Computed values

Ag5In2F12 (C2/m, monoclinic)
functional: HSE06
calculated bandgap energy: 1.68 eV

YbAl2C2 (P-3m1)
functional: HSE06
calculated bandgap energy: 0.33 eV

Ca6N3HI2 (P-3m1, trigonal)
functional: HSE06
calculated bandgap energy: 3.13 eV

Co2ZnC (R-3m, rhombohedral)
functional: r2SCAN
calculated bandgap energy: 0.00 eV

BiCu3Co4O12 (Im-3, cubic)
functional: HSE06
calculated bandgap energy: 1.74 eV

CrMn4Rh10Ga5 (R-3m, rhombohedral)
functional: r2SCAN
calculated bandgap energy: 0.00 eV

Fr2RbAsCl6 (Fm-3m)
functional: HSE06
calculated bandgap energy: 4.29 eV

C18H13N5 (P-1, triclinic)
functional: HSE06
calculated bandgap energy: 1.48 eV